formula, space group, case, functional, remark, result
β-Si3N4, -, "O interstitial, charge +1, spin 1/2, about C1 symmetry, nucleus: N with 3 Si at 1.75 Å, 2.72 Å from the atom with the most spin", HSE06, -, a_iso(¹⁴N) 6.83 MHz; b(¹⁴N) in A∥ = a + 2b 3.69 MHz; C_Q(¹⁴N) -1.83 MHz; asymmetry parameter η 0.10; spin density integrated over the atom's Voronoi cell 0.063 electrons; l = 0 projected spin population in the atom's PAW sphere 0.003 electrons
Si2N2O, Cmc21, "vacancy of N next to a vacancy of Si, charge 0, spin 1/2, about C1 symmetry, nucleus: N with 2 Si at 1.71 to 1.72 Å, with the most spin", r2SCAN on HSE06 geometries, in a test radical the isotropic part was over 25% off the all-electron value, a_iso(¹⁴N) 49.2 MHz; b(¹⁴N) in A∥ = a + 2b 38.9 MHz
wurtzite AlN, -, "Si substituting for Al, charge 0, spin 1/2, about Cs symmetry, nucleus: N with 1 Si at 1.80 Å and 3 Al at 1.90 to 1.94 Å, 1.8 Å from the atom with the most spin, mean of 2 alike", HSE06, this charge is never the stable one, a_iso(¹⁴N) 47.8 MHz; b(¹⁴N) in A∥ = a + 2b 2.30 MHz; C_Q(¹⁴N) 0.92 MHz; asymmetry parameter η 0.40; spin density integrated over the atom's Voronoi cell 0.073 electrons; l = 0 projected spin population in the atom's PAW sphere 0.015 electrons
wurtzite GaN, P63mc, "B on Ga's site next to B on Ga's site, charge +1, spin 1/2, about C1 symmetry, nucleus: N with 1 B at 1.60 Å and 2 Ga at 2.00 to 2.01 Å, with the most spin", DD-PBE0 on HSE06 geometries, -, a_iso(¹⁴N) 30.6 MHz; b(¹⁴N) in A∥ = a + 2b 37.9 MHz; C_Q(¹⁴N) 3.88 MHz; spin density integrated over the atom's Voronoi cell 0.810 electrons
h-BN, -, "vacancy–H complex (v_B–H_i), at the measured lattice, charge -1, spin 1/2, about C2v symmetry, nucleus: N with 3 B at 1.44 to 1.48 Å, 2.46 Å from the atom with the most spin, mean of 2 alike", PBEsol on HSE06 geometries, -, a_iso(¹⁴N) 7.85 MHz; b(¹⁴N) in A∥ = a + 2b 1.56 MHz; C_Q(¹⁴N) 0.07 MHz; spin density integrated over the atom's Voronoi cell 0.025 electrons
4H-SiC, "P63mc, no. 186", "N–vacancy complex (N_C–v_Si), 4H polytype, charge 0, spin 3/2, on the hexagonal site of C and the quasi-cubic site of Si, about Cs symmetry, nucleus: N with 3 Si at 1.78 Å, part of the defect, 3.47 Å from the atom with the most spin", PBEsol on HSE06 geometries, a state with opposed spins is lower; not HSE06's ground state, a_iso(¹⁴N) 1.80 MHz; b(¹⁴N) in A∥ = a + 2b 1.20 MHz; C_Q(¹⁴N) -1.77 MHz; spin density integrated over the atom's Voronoi cell 0.074 electrons
sapphire (Al2O3), -, "C–N complex (C_O–N_O), charge +2, spin 1/2, about C1 symmetry, nucleus: N with 1 C at 1.41 Å and 4 Al at 1.92 to 2.25 Å, part of the defect, 1.41 Å from the atom with the most spin", DD-PBE0 on HSE06 geometries, -, a_iso(¹⁴N) 2.08 MHz; b(¹⁴N) in A∥ = a + 2b 7.72 MHz; C_Q(¹⁴N) 2.82 MHz; spin density integrated over the atom's Voronoi cell 0.137 electrons